Simulation summary

We ran DFT (LDA) on Ru3Ta2Ca (P4/mmm, #123) and found that its density of states within about 0.4 eV of the Fermi energy is 0.585 states/eV per atom.
When an aluminum atom occupying a platinum lattice site (AlPt) (7-fold site) in Sn5Pt5Nb4 (P1, #1) (sublattice concentration 1/10) is calculated with r2SCAN+rVV10 (remark: doubtful: it includes the strain energy of another functional's geometry), the substitution energy is 3.66 eV.
We ran r2SCAN+D3(BJ) on an antimony atom occupying a tungsten lattice site (SbW) (site 1 of 2) in MoW2SnS8 (Pmm2, #25) (sublattice concentration 1/4) and found that its substitution energy is 3.91 eV.
We ran DFT-HSE06 on Sc5SbSe4 (Immm) and found that its calculated energy gap is 0.00 eV.